| formula | case | method | remark | vertical ionization energy from occupied level 12 (counted from the HOMO, degenerate levels as one) [eV] | vertical ionization energy from occupied level 13 (counted from the HOMO, degenerate levels as one) [eV] | vertical ionization energy from occupied level 14 (counted from the HOMO, degenerate levels as one) [eV] | vertical ionization energy from occupied level 15 (counted from the HOMO, degenerate levels as one) [eV] | vertical ionization energy from occupied level 16 (counted from the HOMO, degenerate levels as one) [eV] | vertical ionization energy from occupied level 17 (counted from the HOMO, degenerate levels as one) [eV] |
|---|---|---|---|---|---|---|---|---|---|
| gaseous SiF3(OCH2CF3) | name: trifluoro(2,2,2-trifluoroethoxy)silane | G0W0@ωB97X-D3(BJ)//ωB97X-D3(BJ) | not checked against measurements | 20.9 | 23.2 | 26.0 | 33.4 | 38.6 | 41.6 |